Simulation summary

CoAgSn$_6$ (R$\bar{3}$)
functional: BEEF-vdW
DOS within ~0.2 eV of E$_F$: 0.508 states/eV per atom

K3NbO4 (I-42m)
functional: DFT-HSE06
volume per atom: 21.9 Å³ per atom

Cd5Se3Te2 (R-3m)
functional: DFT-PBEsol
DOS within ~0.2 eV of E$_F$: 0.269 states/eV per atom

ZnIrF6 (P-31c)
functional: DFT-HSE06
E$_f$: -1.93 eV atom⁻¹

Cd$_4$HgO$_5$ (C2/m)
functional: AM05
volume per atom: 13.3 Å³ per atom

HfTe$_2$ (hafnium ditelluride) (P6$_3$mc)
functional: MS-PBEl
DOS within ~0.2 eV of E$_F$: 0.250 states/eV per atom

ScRu2BP (Cmcm), on the lattice of YRu2BP
functional: DFT-PBEsol
DOS within ~0.2 eV of E$_F$: 0.521 states/eV per atom
arithmetic mean of the Voigt and Reuss shear moduli: 55.83 GPa
VRH-averaged elastic modulus E: 150.4 GPa
Poisson's ratio (Voigt–Reuss–Hill average): 0.347
longitudinal wave velocity of the polycrystalline aggregate: 6.040 km s⁻¹
speed of sound (shear waves, polycrystal): 2.924 km s⁻¹

In$_5$Ga$_3$Se$_7$S (P3m1), +2.4% equibiaxial strain in (0001), other strain components zero
functional: HSE06+D3
computed bandgap energy: 0.95 eV